Simulation summary

Crystal; Space group; Case; Theory; Remark; Result
alpha-quartz silicon(IV) oxide; No. 152; uniaxial strain ε = +2% along [0001]; DFT (PBE); -; "total energy per atom referenced to zero strain 1.546 meV per atom; tension-positive uniaxial stress 1.944 GPa"
InTe; P-6m2; -1.5% biaxial strain in the (0001) plane; PET-OMat-S+D3(BJ) (machine-learned potential); without LO-TO splitting; highest Γ-point phonon frequency 205 cm⁻¹
ordered AlSe0.75S0.25; No. 156; +0.8% (0001) biaxial strain; PBEsol+D3(BJ); -; theoretical energy band gap 1.0 eV
AgLiTa2O6; No. 146; -; MS2; -; E_form -2.4 eV atom⁻¹
cubic spinel cadmium indium oxide; -; -; DFT (PBEsol); -; theoretical energy band gap 0.9 eV
Sc3GaAlN5; No. 107; under biaxial strain of +1.5% in the (001) plane, other dimensions fixed; DFT (PBEsol); doubtful: the gap is so narrow that the bands may be inverted; hole effective mass mh* harmonically averaged over directions 0.308 m₀
LiLaCrO4; No. 129; -; PBE+U; -; "length of lattice vector a 3.860 Å; lattice constant c 11.24 Å"
NaAg2NiF6; P1; -; PBE+U; -; volume per atom 14 Å³ per atom